Simulation summary

[PET-OMat-S (machine-learned potential)] orthorhombic NaCaAsO4 (Pnma), (001)-plane biaxial strain: +4.5%, cell clamped out of plane (remark: without LO-TO splitting): highest phonon wavenumber at q = 0 (without LO–TO splitting) = 809 1/cm